Simulation summary

LAK on r2SCAN geometries predicts that crystalline SiGe (F-43m) containing 6.25 Mg_Si impurities per hundred Si sites (1.5×10²¹ cm⁻³) (ordered alloy, periodic array of neutral dopants, at the undoped r2SCAN lattice, no spin-orbit coupling) (remark: not checked against measurements) has a ΔE on doping of the lowest split VBM level of -0.706 eV, a spectral weight (SW) of the lowest of the levels split from the top of the valence band of 24 %, a valence band edge shift due to doping (second split component from the bottom) of 0.455 eV and a spectral weight of the second-lowest sublevel of the split valence band edge of 73 %. TASK on r2SCAN geometries gives 4H-SiC (space group P6₃mc) in which Mn replaces 6.25% of the C atoms (3.0×10²¹ cm⁻³) (periodic array of neutral dopants, site beside 4 Si (hexagonal), at the undoped r2SCAN lattice, site symmetry m, no spin-orbit coupling) (remark: not checked against measurements; another form is close in energy, and other methods may prefer it) a majority-spin VB edge shift (doped − undoped), lowest split level of -0.324 eV, a share of the majority-spin VBM spectral weight carried by the lowest split level of 22 %, an energy of the second-lowest majority-spin VBM-derived level relative to the undoped VBM of -0.194 eV, a spectral weight of the second-lowest-energy component of the split valence band maximum in the majority-spin channel of 36 %, a majority-spin shift on doping of the third-lowest sublevel of the split valence band edge of -0.067 eV and a majority-spin spectral weight of the third-lowest level of the split top of the valence band of 11 %. r2SCAN on r2SCAN+rVV10 geometries gives 2H-MoTe2 (P63/mmc) with a substitutional Br_Te density of 5.4×10²⁰ cm⁻³ (2.08% of the Te sublattice) (bulk layered crystal, periodic array of neutral dopants, at the undoped r2SCAN+rVV10 lattice, site symmetry m, no spin-orbit coupling) (remark: not checked against measurements; another form is close in energy, and other methods may prefer it) an energy of the lowest minority-spin VBM-derived level relative to the undoped VBM of -0.047 eV, a spectral weight of the lowest-lying minority-spin level derived from the valence-band edge of 32 %, a doping-induced energy shift of the second-lowest VBM sublevel, minority spin of 0.022 eV and a 2nd-lowest Ev sublevel spectral weight (minority spin) of 64 %. DFT-r2SCAN predicts that AlN (P63mc) with Se on 1.39% of the N sites (6.7×10²⁰ cm⁻³) (periodic array of neutral dopants, at the undoped r2SCAN lattice, site symmetry m, no spin-orbit coupling) (remark: not checked against measurements) has a majority-spin VB edge shift (doped − undoped), lowest split level of -0.327 eV, a share of the majority-spin VBM spectral weight carried by the lowest split level of 9 %, an energy of the second-lowest majority-spin VBM-derived level relative to the undoped VBM of 0.021 eV, a spectral weight of the second-lowest-energy component of the split valence band maximum in the majority-spin channel of 76 %, a majority-spin shift on doping of the third-lowest sublevel of the split valence band edge of 0.064 eV and a majority-spin spectral weight of the third-lowest level of the split top of the valence band of 12 %. TASK on r2SCAN geometries predicts that cubic In2O3 (space group Ia-3) in which S replaces 2.08% of the O atoms (9.5×10²⁰ cm⁻³) (periodic array of neutral dopants, at the undoped r2SCAN lattice, no spin-orbit coupling) (remark: not checked against measurements) has a ΔE on doping of the lowest split VBM level of -0.085 eV, a spectral weight (SW) of the lowest of the levels split from the top of the valence band of 18 %, a valence band edge shift due to doping (second split component from the bottom) of 0.003 eV and a spectral weight of the second-lowest sublevel of the split valence band edge of 69 %. HSE06 on r2SCAN geometries gives crystalline BAs (F-43m) containing 3.12 Mg_B impurities per hundred B sites (1.1×10²¹ cm⁻³) (periodic array of neutral dopants, at the undoped r2SCAN lattice, no spin-orbit coupling) (remark: not checked against measurements) a ΔE on doping of the lowest split VBM level of -0.951 eV, a spectral weight (SW) of the lowest of the levels split from the top of the valence band of 16 %, a valence band edge shift due to doping (second split component from the bottom) of 0.279 eV and a spectral weight of the second-lowest sublevel of the split valence band edge of 81 %. TASK on r2SCAN geometries gives GaP (F-43m) with Cd on 3.12% of the Ga sites (7.7×10²⁰ cm⁻³) (periodic array of neutral dopants, at the undoped r2SCAN lattice, no spin-orbit coupling) (remark: not checked against measurements) a ΔE on doping of the lowest split VBM level of -0.708 eV, a spectral weight (SW) of the lowest of the levels split from the top of the valence band of 7 %, a valence band edge shift due to doping (second split component from the bottom) of 0.139 eV and a spectral weight of the second-lowest sublevel of the split valence band edge of 91 %. DFT-r2SCAN predicts that GaAs (space group F-43m) doped with 3.4×10²⁰ cm⁻³ Ca occupying 1.56% of the Ga sublattice (periodic array of neutral dopants, at the undoped r2SCAN lattice, no spin-orbit coupling) (remark: not checked against measurements) has a ΔE on doping of the lowest split VBM level of -0.335 eV, a spectral weight (SW) of the lowest of the levels split from the top of the valence band of 8 %, a valence band edge shift due to doping (second split component from the bottom) of 0.042 eV and a spectral weight of the second-lowest sublevel of the split valence band edge of 90 %. TASK on r2SCAN geometries gives InGaZnO4 (R3m) with Ge on 25% of the Zn sites (3.1×10²¹ cm⁻³) (crystal with Ga and Zn in separate layers, periodic array of neutral dopants, at the undoped r2SCAN lattice, site symmetry m, no spin-orbit coupling) (remark: not checked against measurements; the host is distorted throughout the cell; the valence band edge is ill-defined) a ΔE on doping of the lowest split VBM level of -0.578 eV, a spectral weight (SW) of the lowest of the levels split from the top of the valence band of 7 %, a valence band edge shift due to doping (second split component from the bottom) of -0.400 eV, a spectral weight of the second-lowest sublevel of the split valence band edge of 10 %, a doping shift of the third-lowest level of the split valence-band edge of 0.072 eV and a spectral weight of the third-lowest level into which the valence band edge splits of 10 %. DFT-r2SCAN predicts that V-doped Ge (Fd-3m, 6.8×10²⁰ cm⁻³, 1.56 at.% substitutional V) (periodic array of neutral dopants, at the undoped r2SCAN lattice, no spin-orbit coupling, conduction band edge taken at L) (remark: not checked against measurements) has a majority-spin VB edge shift (doped − undoped), lowest split level of -0.167 eV, a share of the majority-spin VBM spectral weight carried by the lowest split level of 81 %, an energy of the second-lowest majority-spin VBM-derived level relative to the undoped VBM of 1.253 eV and a spectral weight of the second-lowest-energy component of the split valence band maximum in the majority-spin channel of 7 %. DFT-r2SCAN gives H-doped cubic SrTiO3 (Pm-3m) with 4.17% of the O sites substituted (2.1×10²¹ cm⁻³) (periodic array of neutral dopants, at the undoped r2SCAN lattice, no spin-orbit coupling) (remark: not checked against measurements) a ΔE on doping of the lowest split VBM level of -0.573 eV, a spectral weight (SW) of the lowest of the levels split from the top of the valence band of 8 %, a valence band edge shift due to doping (second split component from the bottom) of -0.359 eV, a spectral weight of the second-lowest sublevel of the split valence band edge of 8 %, a doping shift of the third-lowest level of the split valence-band edge of -0.073 eV and a spectral weight of the third-lowest level into which the valence band edge splits of 38 %. HSE06 on r2SCAN geometries predicts that GaN (space group P63mc) doped with 2.7×10²¹ cm⁻³ P (6.25% of the N sublattice) (periodic array of neutral dopants, at the undoped r2SCAN lattice, no spin-orbit coupling) (remark: not checked against measurements; the valence band edge is ill-defined) has a ΔE on doping of the lowest split VBM level of -0.256 eV, a spectral weight (SW) of the lowest of the levels split from the top of the valence band of 56 %, a valence band edge shift due to doping (second split component from the bottom) of 0.896 eV and a spectral weight of the second-lowest sublevel of the split valence band edge of 37 %. LAK on r2SCAN geometries predicts that wurtzite CdSe (P63mc) with Al on 6.25% of the Cd sites (1.1×10²¹ cm⁻³) (periodic array of neutral dopants, at the undoped r2SCAN+rVV10 lattice, no spin-orbit coupling) (remark: not checked against measurements) has a ΔE on doping of the lowest split VBM level of -0.528 eV, a spectral weight (SW) of the lowest of the levels split from the top of the valence band of 7 %, a valence band edge shift due to doping (second split component from the bottom) of -0.061 eV and a spectral weight of the second-lowest sublevel of the split valence band edge of 83 %. LAK on r2SCAN geometries gives InN (space group P63mc) doped with 2.0×10²¹ cm⁻³ Te (6.25% of the N sublattice) (periodic array of neutral dopants, at the undoped r2SCAN lattice, no spin-orbit coupling) (remark: not checked against measurements) a ΔE on doping of the lowest split VBM level of -0.265 eV, a spectral weight (SW) of the lowest of the levels split from the top of the valence band of 24 %, a valence band edge shift due to doping (second split component from the bottom) of 0.179 eV and a spectral weight of the second-lowest sublevel of the split valence band edge of 60 %. TASK on r2SCAN geometries gives AlN (P63mc) with As on 2.78% of the N sites (1.3×10²¹ cm⁻³) (periodic array of neutral dopants, at the undoped r2SCAN lattice, no spin-orbit coupling) (remark: not checked against measurements; the valence band edge is ill-defined) a ΔE on doping of the lowest split VBM level of -0.206 eV, a spectral weight (SW) of the lowest of the levels split from the top of the valence band of 74 %, a valence band edge shift due to doping (second split component from the bottom) of 0.788 eV and a spectral weight of the second-lowest sublevel of the split valence band edge of 23 %. LAK on r2SCAN+rVV10 geometries gives γ-InSe (R3m) with N on 2% of the Se sites (3.4×10²⁰ cm⁻³) (bulk layered crystal, periodic array of neutral dopants, site beside 3 In (in its layer's lower half, along z), at the undoped r2SCAN+rVV10 lattice, site symmetry 3m, no spin-orbit coupling) (remark: not checked against measurements; another form is close in energy, and other methods may prefer it; its carriers are neither clearly free nor bound; the valence band edge is ill-defined) an energy of the lowest minority-spin VBM-derived level relative to the undoped VBM of -0.218 eV, a spectral weight of the lowest-lying minority-spin level derived from the valence-band edge of 44 %, a doping-induced energy shift of the second-lowest VBM sublevel, minority spin of 0.244 eV and a 2nd-lowest Ev sublevel spectral weight (minority spin) of 53 %. LAK on r2SCAN geometries gives crystalline GaAlAs2 (P-4m2) with 6.8×10²⁰ cm⁻³ of Cd impurities at 6.25% Ga-site occupancy (ordered alloy, periodic array of neutral dopants, at the undoped r2SCAN lattice, no spin-orbit coupling) (remark: not checked against measurements) a ΔE on doping of the lowest split VBM level of -0.523 eV, a spectral weight (SW) of the lowest of the levels split from the top of the valence band of 9 %, a valence band edge shift due to doping (second split component from the bottom) of 0.122 eV and a spectral weight of the second-lowest sublevel of the split valence band edge of 90 %. TASK on r2SCAN geometries gives cubic In2O3 (space group Ia-3) in which Zr replaces 1.56% of the In atoms (4.8×10²⁰ cm⁻³) (periodic array of neutral dopants, site beside 6 O, at the undoped r2SCAN lattice, site symmetry 2, no spin-orbit coupling) (remark: not checked against measurements; another form is close in energy, and other methods may prefer it) a ΔE on doping of the lowest split VBM level of -0.164 eV, a spectral weight (SW) of the lowest of the levels split from the top of the valence band of 11 %, a valence band edge shift due to doping (second split component from the bottom) of -0.011 eV and a spectral weight of the second-lowest sublevel of the split valence band edge of 86 %. DFT-r2SCAN gives ZnO (space group P63mc) doped with 2.6×10²¹ cm⁻³ As (6.25% of the Zn sublattice) (periodic array of neutral dopants, at the undoped r2SCAN lattice, site symmetry m, no spin-orbit coupling) (remark: not checked against measurements) a ΔE on doping of the lowest split VBM level of -0.105 eV, a spectral weight (SW) of the lowest of the levels split from the top of the valence band of 12 %, a valence band edge shift due to doping (second split component from the bottom) of -0.003 eV and a spectral weight of the second-lowest sublevel of the split valence band edge of 54 %. HSE06 on r2SCAN geometries gives diamond:In (Fd-3m host, 3.12% In occupancy of the C sites, 5.5×10²¹ dopants per cm³) (periodic array of neutral dopants, at the undoped r2SCAN lattice, no spin-orbit coupling) (remark: not checked against measurements; its carriers are neither clearly free nor bound; the valence band edge is ill-defined) a ΔE on doping of the lowest split VBM level of -1.250 eV, a spectral weight (SW) of the lowest of the levels split from the top of the valence band of 49 %, a valence band edge shift due to doping (second split component from the bottom) of 1.664 eV and a spectral weight of the second-lowest sublevel of the split valence band edge of 40 %. LAK on r2SCAN geometries predicts that heavily thallium-doped 3C-SiC (F-43m, doping concentration 3.0×10²¹ cm⁻³, 6.25% C-site substitution) (periodic array of neutral dopants, at the undoped r2SCAN lattice, no spin-orbit coupling) (remark: not checked against measurements; its carriers are neither clearly free nor bound; the valence band edge is ill-defined) has a majority-spin VB edge shift (doped − undoped), lowest split level of -0.586 eV, a share of the majority-spin VBM spectral weight carried by the lowest split level of 67 %, an energy of the second-lowest majority-spin VBM-derived level relative to the undoped VBM of 1.942 eV and a spectral weight of the second-lowest-energy component of the split valence band maximum in the majority-spin channel of 24 %. TASK on r2SCAN geometries predicts that InGaZnO4 (R3m) with S on 2.78% of the O sites (1.4×10²¹ cm⁻³) (crystal with Ga and Zn in separate layers, periodic array of neutral dopants, site beside 1 Ga and 3 Zn, at the undoped r2SCAN lattice, site symmetry m, no spin-orbit coupling) (remark: not checked against measurements; another form is close in energy, and other methods may prefer it) has a ΔE on doping of the lowest split VBM level of -0.328 eV, a spectral weight (SW) of the lowest of the levels split from the top of the valence band of 29 %, a valence band edge shift due to doping (second split component from the bottom) of 0.243 eV and a spectral weight of the second-lowest sublevel of the split valence band edge of 60 %. TASK on r2SCAN geometries predicts that P6_3mc AlN with a substitutional C_Al concentration of 6.7×10²⁰ cm⁻³ (1.39% of Al sites) (periodic array of neutral dopants, at the undoped r2SCAN lattice, site symmetry m, no spin-orbit coupling) (remark: not checked against measurements; another form is close in energy, and other methods may prefer it) has an energy of the lowest minority-spin VBM-derived level relative to the undoped VBM of -0.218 eV, a spectral weight of the lowest-lying minority-spin level derived from the valence-band edge of 14 %, a doping-induced energy shift of the second-lowest VBM sublevel, minority spin of 0.058 eV and a 2nd-lowest Ev sublevel spectral weight (minority spin) of 78 %. HSE06 on r2SCAN geometries predicts that Cd-doped cubic BN (F-43m) with 3.12% of the B sites substituted (2.7×10²¹ cm⁻³) (periodic array of neutral dopants, at the undoped r2SCAN lattice, no spin-orbit coupling) (remark: not checked against measurements; the valence band edge is ill-defined) has a majority-spin VB edge shift (doped − undoped), lowest split level of -0.595 eV, a share of the majority-spin VBM spectral weight carried by the lowest split level of 50 %, an energy of the second-lowest majority-spin VBM-derived level relative to the undoped VBM of 0.506 eV and a spectral weight of the second-lowest-energy component of the split valence band maximum in the majority-spin channel of 43 %.